r²SCAN+rVV10 predicts that the reaction Co(CO)3(NO) → Co(CO)3* + NO* on bare Cu(111) (0.88 nm² cell) (remark: a structure isn't fully relaxed) has a d<sub>TS</sub>(Co–N) of the bond cleaved in the reaction of 2.46 Å and a minimum possible magnitude of the transition state's imaginary frequency of 182 cm^-1.